Computed values

K2 S1 Se3 Ta2 in P3m1, #156
functional: MS-B86bl
computed band-gap energy: 0.9 eV

Bi2 Fe1 Nb6 in P-62m, #189, biaxially strained by -3% in the (11-20) plane
functional: HSEsol+SOC
electronic density of states near the Fermi level (within about 0.2 eV): 0.554 states/eV per atom